InAl2NAs2 in Imm2, orthorhombic (-2.25% (100) biaxial strain, out-of-plane dimension fixed) was studied in PBEsol, where its lowest ω_opt(Γ) (< 0 if imaginary) equals 87.00 cm-1. Within WC, Ba3Ca in Fm-3m (on the lattice of Ba3Sr) is found to have a calculated electronic band gap of 0.00 eV. SrClBr in P21/m, monoclinic was studied in OFR2, where its volume per atom equals 31.3 Å^3/atom. GaAl2N3 in C222 was studied in LDA, where its volume per atom equals 10.7 Å^3/atom.